Y3CoO6 (yttrium cobalt oxide) (Cmc2_1)
functional: r2SCAN+U
E_f: -3.25 eV/atom

Sc7As2Te2 (Imm2)
functional: DFT (r2SCAN)
net magnetic moment μ: 0.00 μB per atom